DFT results

HSE06 run on Hf₈C₃N₂ in C2/m, S_C (site 2 of 2), site fraction 1/6 finished: density of states within about 0.4 eV of the Fermi level = 0.358 states/eV per atom
r2SCAN+D4 run on (010)-oriented B₃NPAs surface in Cm, slab thickness = 4.4 Å finished: ionization potential = 5.4 eV